* BaCu2Mg5(103) slab (space group Immm, #71): DFT-r2SCAN surface energy 0.65 J/m²
* Cd12Mg4SeTe15(11-20) slab (space group R3m, #160): DFT-r2SCAN surface energy 0.30 J/m²
* Dy2Ge2In(211) slab (space group P4/mbm, #127): DFT-r2SCAN surface energy 0.91 J/m²
* ScRh2Sn2 (space group P4/nmm), (112) surface: DFT-r2SCAN (remark: perhaps lowered by a distortion) surface energy 0.71 J/m²
* Al3Sc2(151) slab (space group Fdd2, #43): r2SCAN+rVV10 surface energy 1.52 J/m²
* Al2Ca3HeO6(110) slab (space group I4/mmm, #139): DFT-r2SCAN surface energy 1.17 J/m²
* rubidium-intercalated graphite (RbC8), (001)-oriented surface, alternative termination: DFT-r2SCAN surface energy 0.24 J/m²
* Cu2S2Se2SnZn(010) slab (space group Fmm2, #42): DFT-r2SCAN (remark: may be polar) surface energy 0.47 J/m²
* Tl2SeS (space group Fmmm), (010) surface: DFT-r2SCAN surface energy 0.16 J/m²
* magnesium indium sulfide(100) slab (space group P4122, #91): DFT-r2SCAN (remark: may be polar) surface energy 0.65 J/m²
* SiC6P2H18Cl4 (space group P21/c), (011) surface: r2SCAN+rVV10 surface energy 0.13 J/m²
* Ag8Ga7O16Rh(01-12) slab (space group R-3m, #166): DFT-r2SCAN surface energy 0.88 J/m²